{"compound": "trigonal ordered Ba₀.₅Sr₀.₅NiS₃", "space_group": "#164", "system": "superlattice with 2/2 periodicity", "method": "PBEsol+DMFT", "largest long-lived d-shell local moment in the paramagnetic state [Bohr magnetons]": 0.048, "largest instantaneous d-electron local moment [Bohr magnetons]": 1.102}
{"compound": "trigonal CrVN", "space_group": "#162", "system": "superlattice with 2/2 periodicity", "method": "PBEsol+DMFT", "largest long-lived d-shell local moment in the paramagnetic state [Bohr magnetons]": 0.559, "largest instantaneous d-electron local moment [Bohr magnetons]": 2.084, "quasiparticle mass enhancement": 1.525}